DFT results

formula, space group, theory, remark, energy relative to the composition-weighted average of KNaH2S2 and KNaH2Se2 in their Pm forms [meV atom⁻¹]
K2Na2H4SeS3, Cm, DFT (PBEsol), doubtful: it includes the strain energy of another functional's geometry, -0.584
KNaH2SeS, Pm, DFT (PBEsol), doubtful: it includes the strain energy of another functional's geometry, 2.935